Computed values

Crystal & Space group & System & Theory & Remark & Atomic volume [A^3/atom] \\
\hline
Ag1 Al1 Te4 Zn2 & I-42m & at 1.5 GPa & OFR2 & - & 28.1 \\
Mn1 Ru3 Sc2 Si4 & C222 & - & r2SCAN & - & 15.6 \\
Nb1 Ni4 V3 & I4/mmm & - & PBEsol & - & 12.0 \\
Ba2Cu3AgO4 & C2/m & at 1.5 GPa & PBEsol & - & 16.2 \\
InGa2Al3P6 & P3m1 & - & optB88-vdW & - & 21.8 \\
Ag3CuNi2Sn2 & Amm2 & - & r2SCAN & - & 15.9 \\
N1 Ti3 Zn1 & Pm-3m & - & HSE06 & - & 13.5 \\
O4 Pb1 Si1 & P222_1 & - & vdW-DF3-opt1 & doubtful: it relaxed to a cell whose proportions differ from the given one's by over 8% & 16.7 \\
Sr2Pt2GaGe & P4mm & - & optB88-vdW & - & 24.7 \\
Al1 As1 O1 Zn1 & Pca2_1 & - & PBEsol0 & - & 16.0 \\
Ni1 Ru1 Y4 & I422 & - & MACE-MPA-0 (machine-learned potential) & - & 24.0 \\
Ta3 Ti1 W4 & Pmm2 & - & EAM (force field) & - & 17.4 \\
Cu2 Ga1 In1 O4 & P2/m & - & vdW-DF-C09 & - & 12.4 \\
Hf3 N2 & C2/m & - & r2SCAN+D3(BJ) & - & 13.7 \\
Co1 In1 Ir1 Lu1 & Imm2 & - & r2SCAN & - & 16.7 \\
Ga1 P4 Tl3 & Pm & - & r2SCAN & - & 25.6 \\
TlAsTe2 & R3m & - & WC & - & 29.5 \\
H4MgCdO4 & P1 & - & optB86b-vdW & - & 8.9 \\
Mg1 Se2 Te3 Zn4 & I-4m2 & - & HSE06 & - & 27.3 \\
AlB2N3 & Cm & -2% uniaxial strain along [100] & r2SCAN+rVV10 & - & 8.4 \\
Al2 Ru1 & Pnma & - & LDA & - & 13.5 \\
Ag2HgZrTe4 & I-42m & - & r2SCAN & - & 34.0 \\
Hf2ZnN & P63/mmc & at 1.5 GPa & rev-vdW-DF2 & - & 15.4 \\
Ge4 Pb7 Sn1 & P3m1 & - & r2SCAN & - & 28.6 \\